crystal & symmetry & system & method & remark & result \\
\hline
VOF$_2$ & Cc, monoclinic & - & r2SCAN meta-GGA & - & largest on-site spin moment 0.818 Bohr magnetons \\
Zr$_3$RuZn$_2$(10-10) & P-3m1, trigonal & 8.0 Å thick layer & HSE06 hybrid DFT & - & electron work function 3.9 eV \\
La$_8$CuSn$_2$ & P-1, triclinic & - & r2SCAN meta-GGA & - & bulk modulus K 35 GPa \\
CsVI$_3$(10-10) & P6$_3$/mmc, hexagonal & 6.9 Å thick layer & HSE06 hybrid DFT & not the ground state & electron affinity 1.7 eV \\
Na$_2$NiFeF$_7$ & Imma, orthorhombic & Co$_{\mathrm{Ni}}$, 1 out of 4 & DFT (PBEsol) & not the ground state & total spin magnetic moment of the cell 29 Bohr magnetons; largest on-site spin moment 3.993 Bohr magnetons \\
NbRu$_2$Fe(110) & P4/mmm, tetragonal & 8.8 Å thick layer & mBEEF & - & magnetic moment 1.0 Bohr magnetons per atom \\
Y2Rh2Au & P4/mbm & (100) surface, 10.7 Å film & r2SCAN meta-GGA & - & surface energy σ 1.5 J m-2 \\
Fe$_2$Pd$_8$Au & - & (001)-oriented slab, slab thickness of about 12 Å, indexed in the ordered cell, Pd atoms nearest the surface replaced with Cu & HSE12s & - & computed energy band gap 0.0 eV \\
Y$_3$GaO & Cmcm, orthorhombic & - & WC & - & density of electronic states g(E) within roughly 0.4 eV on either side of the Fermi level 0.750 states/eV per atom \\
Ni$_2$SnAs(001) & Pmmn, orthorhombic & 13.0 Å thick layer & r2SCAN+rVV10 & - & density of electronic states g(E) within roughly 0.2 eV on either side of the Fermi level 0.563 states/eV per atom \\
IrPt$_3$Sb$_8$ & R-3, rhombohedral & He$_{\mathrm{i}}$[0], pure-element reservoirs, 24-atom supercell & r2SCAN meta-GGA & - & ΔE$_f$ 2.1 eV \\
PdSeS & P2$_1$3, cubic & - & MACE-MPA-0 (machine-learned potential) & - & G$_{VRH}$ 22.36 GPa; Young's modulus E in the Hill approximation 60.49 GPa; highest zone-center phonon frequency of the computed cell 280.4 1/cm; Poisson's ratio from the Hill-averaged bulk and shear moduli 0.353; aggregate compressional wave velocity V$_P$ 3.941 km s⁻¹; polycrystalline transverse sound velocity 1.879 km s⁻¹ \\